DFT results

CsCl-type OsTi
functional: r²SCAN+rVV10
cohesive energy: 7.55 eV per atom

ZrCa3Si2O9 [P21/c, #14]
functional: r²SCAN+rVV10
cohesive energy: 6.64 eV per atom

cubic Laves phase LuAl2 [Fd-3m]
functional: r²SCAN+rVV10
cohesive energy: 4.57 eV per atom

NaCl-type rubidium hydride
functional: r²SCAN+rVV10
cohesive energy: 1.86 eV per atom
measured: cohesive energy = 82.8 kcal/mol (298 K)

Cr3Si-type AlMo3
functional: r2SCAN
cohesive energy: 5.37 eV per atom

Ba2GdInTe5 [Cmc21]
functional: r²SCAN+rVV10
cohesive energy: 4.22 eV per atom

cesium hexaiodostannate(IV) [Fm-3m, #225]
functional: r2SCAN
cohesive energy: 2.43 eV per atom

V4KO10 [Cmcm, #63]
functional: r2SCAN
cohesive energy: 5.75 eV per atom

livingstonite HgSb4S8
functional: r2SCAN
cohesive energy: 2.91 eV per atom

P2Se5 [P21/c]
functional: r²SCAN+rVV10
cohesive energy: 2.97 eV per atom

Ti5Si3 [P63/mcm], on the r2SCAN structure
functional: RPA
cohesive energy: 5.28 eV per atom

Na2WO4 [Fd-3m]
functional: r2SCAN
cohesive energy: 5.40 eV per atom

copper(II) metaborate [I-42d, #122]
functional: r2SCAN
cohesive energy: 6.04 eV per atom

layered lithium cobaltate
functional: r2SCAN
cohesive energy: 4.73 eV per atom

gadolinium orthoaluminate perovskite
functional: r²SCAN+rVV10
cohesive energy: 6.97 eV per atom

silver pyrovanadate [Pbca, #61]
functional: r²SCAN+rVV10
cohesive energy: 4.76 eV per atom